Crystal & Space group & Method & Formation energy [eV/atom] \\
\hline
orthorhombic CoFeAs & Pnma, #62 & r2SCAN & -0.03 \\